Computed values

Crystal, Symmetry, Case, Theory, Remark, Result
AlCu2(001) surface, #141, film thickness 11.1 Å, r²SCAN+D3(BJ)-ATM, doubtful, work function 4.52 eV
NbTaGe, #62, -, PBEsol, -, volume 16.7 Å³ per atom
Sc2Se, #164, "neutral interstitial H atom (H_{i}), supercell of 27 atoms", HSE06, -, density of states within about 0.4 eV of the Fermi level 0.789 states/eV per atom
FeLaSi2(11-20) surface, #166, film thickness 7.8 Å, v2-sregTM, doubtful, work function 3.66 eV
V2MgO4, #160, "Al substituting for Mg (Al_{Mg}) (4-fold site), sublattice concentration 1/4", PBEsol, -, substitution energy -0.07 eV
Nb4W2Mo3, P-3m1, "(11-20) surface, 9.0 Å film", r²SCAN+SOC, -, work function 4.54 eV
Al4ScLa, #12, "neutral Sc on the La site (ScLa), supercell of 36 atoms", HSE06, -, density of states within about 0.4 eV of the Fermi level 0.456 states/eV per atom
BiAgSrSe3(010) surface, #11, film thickness 6.3 Å, HISS+SOC, -, ionization energy 5.36 eV
Cu2Au3(110) surface, #139, film thickness 6.0 Å, WC, -, density of states within about 0.2 eV of the Fermi level 0.315 states/eV per atom
wolframite-type scandium tantalate, -, -, PBEsol, -, onset of strong absorption (10 per μm) 4.386 eV; reflectance at 589 nm 17.19 %; refractive index at 589 nm 2.416; extinction coefficient at 589 nm 0.000; refractive index at 193 nm 2.009; extinction coefficient at 193 nm 1.653
Cs2HOCl, -, "(010) film, about 9 Å thick (on the ordered crystal's own axes), with K for the outermost Cs", N12, -, ionization energy 4.76 eV
TeSe2, -, ultrathin sheet, r²SCAN, -, electron affinity 5.12 eV
Au3Sb2, #72, "As substituting for Sb (AsSb), sublattice concentration 1/12", PBEsol, -, density of states within about 0.4 eV of the Fermi level 0.416 states/eV per atom
Pb3Sn2SeTe4, #139, -, HSE06, -, theoretical band gap 0.33 eV
CsKAs2F8, C2, -, r²SCAN, doubtful, hole mass (harmonic mean over directions) 6.753 m_e
Sr4CaZn, P4/mmm, -, WC, doubtful: it includes the strain energy of another functional's geometry, formation energy -0.04 eV per atom
Al2Ga3In3Sb8, #8, "Pb substituting for Ga (PbGa) (site 1 of 3), sublattice concentration 1/9", HSE06, doubtful: it includes the strain energy of another functional's geometry, substitution energy 1.24 eV
Pt3Mn2Ti, #65, -, r²SCAN, not the ground state; doubtful, volume 15.0 Å³ per atom
Zn2Au2MgSr, #164, -, PET-OMAD-S (machine-learned potential), -, bulk modulus 63 GPa
Sc2Te, C2/m, "(100) surface, 15.0 Å film", HSE06, -, work function 3.66 eV
Ga5AlTe6, #8, -, r²SCAN+D3(BJ), -, formation energy -0.42 eV per atom
TiCu2F6, #162, -, r²SCAN, -, formation energy -2.55 eV per atom
Al3Ga2Mg2, #12, -, r²SCAN, -, lattice constant a 9.485 Å; lattice constant b 4.027 Å; lattice constant c 6.685 Å
CoTa4P, #97, "neutral Co on the P site (CoP), supercell of 24 atoms", PBEsol, -, density of states within about 0.4 eV of the Fermi level 0.762 states/eV per atom
CaPb2Br6, -, "neutral Pb vacancy in a sheet, 27-atom cell", HISS, -, ionization energy 7.82 eV
La2Cu4Ge3As, P4mm, -, HSEsol, -, density of states within about 0.4 eV of the Fermi level 0.145 states/eV per atom
InCo8Zr3, #156, -, PBEsol, -, density of states within about 0.4 eV of the Fermi level 1.265 states/eV per atom; spin polarisation near the Fermi level -23.47 %; largest spin moment on one atom 0.757 μB
Al8MoW2, #12, "Hg substituting for Al (HgAl) (next to 7 Al and 5 W), sublattice concentration 1/24", HSE06, "doubtful: the average over energy may be far from the value at the Fermi level itself, and can even change the other way", density of states within about 0.4 eV of the Fermi level 0.134 states/eV per atom
Ti4InBiN2, P-6m2, "(11-20) surface, 4.8 Å film", r²SCAN, -, mean distance to the nearest neighbour 2.222 Å; distance between the film's outermost nuclei 4.403 Å; shortest distance between two atoms 1.959 Å
Ru5CoAl6, P4/mmm, "neutral Al vacancy (14-fold site), 24-atom cell, from the pure elements", HSE06, doubtful: it includes the strain energy of another functional's geometry, formation energy 5.45 eV
SrBa3, -, "(001) slab, thickness ≈ 14 Å, indexed as {110} in the underlying cubic cell, Hg substituted for the outermost Ba", PBEsol+D3, -, density of states within about 0.2 eV of the Fermi level 1.296 states/eV per atom
La4PoTe3, #221, -, r²SCAN, -, density of states within about 0.4 eV of the Fermi level 0.676 states/eV per atom; shear modulus (Hill average) 22.21 GPa; Young's modulus (Hill average) 58.89 GPa; energy of mixing from LaPo and LaTe in the Fm-3m structure 5.749 meV/atom; Poisson's ratio (Hill average) 0.326; longitudinal speed of sound in a polycrystal 3.546 km/s